Computed values

According to DFT-r2SCAN, an O atom (bonded to 1 In, 1 Ga and 1 Zn; 2.29 Å from the defect) at interstitial H (charge -1; as a hydroxyl; nearest metals Ga at 2.5 Å, Ga at 2.7 Å, In at 2.7 Å, Zn at 2.7 Å and Ga at 2.8 Å) in a-InGaZnO4 (remark: not checked against measurements; a learned potential made the glass; it may ionize in a larger cell; metals trap two of the electrons, and in HSE06 such forms are almost never as stable as charge +1; includes a lasting rearrangement of the glass; without the cell's charged background, about 0.2 eV higher per unit of positive charge; with the core hole its sign may differ) has an O 1s binding energy shift in the initial-state approximation, relative to the O mean in the pristine film of 0.00 eV and an initial-state O 1s core-level binding energy shift relative to the same atom in the defect-free structure of -0.04 eV. According to transition-state theory on optB88-vdW//r²SCAN+rVV10, the reaction HfI4 → HfI3* + I* on hydroxylated monoclinic ZrO2(-111) with 4.5 bridging OH nm⁻² (A = 1.33 nm², P = 10 Pa) (remark: r2SCAN+rVV10 missed its lab check on sticking probabilities; includes a rearrangement of the surface) has an Arrhenius activation energy for reaction from the adsorbed state (250 °C) of 0.41 eV, a log10 of the forward rate constant from the adsorbed state (s⁻¹) at 250 °C of 8.4 and a log10 of the forward rate per site in s⁻¹ at 250 °C, ignoring the reverse reaction of 3.9. At the CCSD(T)//ωB97X-D3(BJ) level, free-electron attachment to gas-phase P(CF3) producing the atomic phosphorus anion and neutral CF3 (remark: not checked against measurements) shows a thermochemical onset at 0 K of 1.87 eV. According to optB88-vdW//rev-vdW-DF2, N(CH3)3 loss from AlH(N(CH3)3)* to give AlH* + N(CH3)3* on Al3Ti(110) (Al-terminated) (remark: this method puts whole depositions too far uphill) has a ΔEr (each adsorbed species calculated separately) of -0.07 eV. According to HSE06 on r²SCAN geometries, interstitial H (charge 0; as H on metal; nearest metals Zn at 1.7 Å, In at 2.0 Å, Zn at 2.7 Å, In at 2.8 Å and Zn at 3.2 Å) in amorphous In-Ga-Zn-O (In:Ga:Zn = 1:1:4) (remark: not checked against measurements; a learned potential made the glass; the structure isn't a minimum in HSE06; this form is never the stable one in HSE06) has an rms width of the whole ESR spectrum from In, Ga and H hyperfine coupling of 39.9 mT, an rms EPR linewidth ΔB_rms (whole pattern, In, Ga and H hyperfine structure, top-contributing nucleus left out) of 12.8 mT and a spin participation ratio (as a fraction of a cell of about 160 atoms) of 0.057. At the ωB97M-V/SMD//B3LYP-D4 level, the third transition state in the aqueous cleavage of the Mo-O bond of MoO2(OH)-OMoO2OH (a cluster model of MoO3) by acetic acid (3 further explicit waters, etchant at 1 mol/L, a path on which the metal first binds the new group; at this point: H transfer) shows a Mo-O Wiberg bond order (bond to the leaving group) of 0.23, an IAO-derived charge of the molybdenum center of 1.87 e and a charge of the departing O atom in the intrinsic atomic orbital basis of -0.83 e. At the rev-vdW-DF2 level, the surface reaction HCOOH_ads → COOH_ads + H_ads on Ru(0001) with 9.8 × 10¹⁴ cm⁻² of preadsorbed CO (surface cell area 1.02 nm²) shows a TS C···H distance (bond cleavage) of 1.27 Å, a magnitude of the TS imaginary frequency with the slab atoms held fixed of 147 1/cm, a Q_ads^TS (Bader, net) of -0.16 e and a ΔZPE‡ (forward) of -0.13 eV. At the transition-state theory on ωB97M-V//r²SCAN+rVV10 level, HfCl4 adsorbed on a full inhibitor layer of acetic acid (bound by AcOH + OH* → C2H3O2* + H2O; 6.7 per nm²) on a-HfO2 slab with 6.7 surface OH per nm² (A = 1.19 nm², P = 10 Pa) (remark: not checked against measurements; one patch of a glass that a learned potential made; with estimated vibrations) shows a log10 θeq of the intact molecule at 250 °C, neglecting reactions of -0.1.